- rhombohedral elemental antimony [R-3m, no. 166], (11-20)-oriented surface, 15.1 Å thin film: GGA-PBE calculated VBM–CBM gap 0.00 eV [experiment: bulk Sb (amorphous): band gap 0.1 eV]
- zinc-blende hafnium(IV) carbide [F-43m, no. 216]: DFT-LDA calculated VBM–CBM gap 0.21 eV
- Sr2PbSnO6 [C2/m, no. 12]: HSE06@PBE calculated VBM–CBM gap 1.81 eV
- muriate of potash (KCl), (110)-oriented film, about 9 Å thick, with sodium in place of the outermost potassium: GGA-PBE calculated VBM–CBM gap 4.04 eV